formula  symmetry  system  method  remark  ΔH_f [eV per atom]
As2 Ga1 Sc1  R3m  -  DFT-PBE  -  -0.55
Al2 As1 In2 P2 Sb1  Pm  -  DFT (LDA)  doubtful: it includes the strain energy of another functional's geometry  -0.27
Ag1 Au1 In1 Sn1  Pmm2  1:1 superlattice  LAK  doubtful: it includes the strain energy of another functional's geometry  0.07
Cr1 Mo1 N2  P-3m1  -  DFT (LDA)  doubtful: it includes the strain energy of another functional's geometry  -0.84
ordered AlP0.75As0.25  Amm2  -  PET-OMat-S (machine-learned potential)  -  -0.59
Cd2Pb2SSeTe2  Pm  1 + 1 superlattice  DFT (LDA)  doubtful: it includes the strain energy of another functional's geometry  -0.29
C3 Si2 Ti1  P63mc  -  DFT (LDA)  -  -0.14
Ag1 Ba1 Bi1  P63/mmc  -  RPBE  -  -0.72
Al1 N3 Sc2  Immm  -  PET-OMAD-S (machine-learned potential)  -  -1.76
As1 Ga1 In1 N1  P3m1  -  MACE-MPA-0 (machine-learned potential)  -  -0.11
Au1 Ni1 Zn2  P4/mmm  -  MACE-MPA-0 (machine-learned potential)  -  -0.20
ordered AlSb0.5As0.5  P-4m2  1:1 superlattice  PET-OMAD-S (machine-learned potential)  -  -0.25
PbGeSn2S2Se2  P4/mmm  2 + 2 superlattice  DFT (LDA)  -  -0.41
Ag1 Cu1 Pd1 Sn1  P21  2:2 superlattice  DFT-r2SCAN  doubtful: it includes the strain energy of another functional's geometry  -0.15
Al1 Ga1 In4 N6  Pm  1:1 superlattice  DFT-PBE  doubtful: it includes the strain energy of another functional's geometry  -0.13
ordered SnS1.5Te0.5  C2  -  PET-OMAD-S (machine-learned potential)  -  -0.25